DFT results

Calculations on KFeAs (space group P4/nmm) with DFT (PBEsol) yield a lowest ω_opt(Γ) (< 0 if imaginary) of 92.19 cm^-1.
Calculations on the (10-10) facet of Al5Si (space group P-62m) (12.7 Å film) with r2SCAN+rVV10 (remark: doubtful: it includes the strain energy of another functional's geometry) yield a surface energy γ of 1.22 J/m².
With HSE06 hybrid DFT, we obtain for a (001) slab of NiSi (about 8 Å thick) a WF of 4.34 eV.
With r2SCAN+D4, we obtain for a two-dimensional structure of CeH2P2O6 (space group P-3m1) (1 layer) a conduction band minimum below the vacuum level of 5.32 eV.
With r2SCAN+SOC, we obtain for the (11-20) facet of SrAu6Si (space group R-3m) (10.1 Å film) a surface energy γ of 0.97 J/m².
With DFT-LDA, we obtain for LaNi4Si2 (space group I4/mcm) a theoretical band-gap energy of 0.00 eV.
With optB88-vdW, we obtain for Rh substituting for Li in ferroelectric LiTaO3 (space group R3c) (1 in 8) a theoretical largest gap near EF of 0.986 eV and a theoretical energy of the lowest unoccupied state relative to the highest occupied state of 0.986 eV. Measurements on undoped LiTaO3 (R3c) find a band gap of 4.7 eV.
Calculations on Se substituting for O (site 1 of 2) in Rh2O3(II)-type Fe2O3 (space group Pbcn) (1 in 24) with r2SCAN meta-GGA (remark: doubtful: the run may have ended in a false, metastable or unconverged electronic or spin state) yield a net spin magnetization integrated over the cell of 71.99 μ_B.